Simulation summary

C₁₂H₈AuN₅O₃ (C2) | r2SCAN+D3(BJ) | average Au-site bond length (2 nearest neighbors): 2.020 angstrom
AuBiO2 (P21/m) | rev-vdW-DF2 | average Au-site bond length (2 nearest neighbors): 2.031 angstrom
AuNaSe (Cmme) | PBEsol (remark: doubtful) | average Au-site bond length (2 nearest neighbors): 2.422 angstrom